Computed values

Formula; Space group; System; Functional; Remark; Result
monoclinic ordered Cd2Sn0.5Ge0.5O4; C2/m; ε_biax = +1% in the (010) plane; r²SCAN+D3(BJ); -; theoretical direct band gap 0.872 eV
orthorhombic ordered Zn0.4Cd0.6S0.2Se0.8; Imm2; -; r²SCAN; -; volume 26 Å³ per atom
OF2; I41/amd; at 2 GPa; r²SCAN+D3(BJ); doubtful: two programs disagree under rVV10; volume 14 Å³ per atom
InGaSe3; P21/m; -; HSE06+D3(BJ); -; theoretical direct band gap 1.449 eV
tetragonal Zr2AgGa; P4/mmm; -; SOGGA; -; lowest q = 0 optical phonon frequency ν_opt (minus sign if imaginary) 111.5 cm^-1
monoclinic cesium hydrosulfide; P21/m; -; r²SCAN; -; "unit-cell edge length a 4.887 Å; cell parameter along the b axis 5.385 Å; c lattice constant 7.266 Å; D_calc 2.950 g/cm³; average nearest-neighbor distance 1.971 Å; lattice angle β of the conventional cell 102.2 deg"
tetragonal K2Na2OSe; P4mm; +1.6% biaxial (100) strain at constant perpendicular cell length; vdW-DF-cx; -; theoretical direct band gap 1.758 eV
rhombohedral Sr2AgO2Br; R-3m; -; PBEsol; -; ΔE_f -2.1 eV per atom